Calculated properties

crystal; system; theory; remark; effective vibrational quantum ħΩ at charge +2 along the generalized coordinate Q between charge states +2 and +1 [meV]; relaxation energy in charge state +1, from the equilibrium geometry of charge state +2 [eV]; S_HR in charge state +1, from the geometry of charge state +2; effective vibrational quantum ħΩ at charge +1 along the generalized coordinate Q between charge states +2 and +1 [meV]; PL band width W(0 K) for electron capture by the +2 state [eV]
baddeleyite-type hafnium oxide; lithium at an interstitial site paired with a substitutional strontium impurity at the hafnium site (Li_i–Sr_Hf), μ_tot(q = +2) = 1 μB, μ_tot(q = +1) = 0 μB; DD-r2SCAN; such values missed their lab check; 28; 1.43; 43; 29; 0.56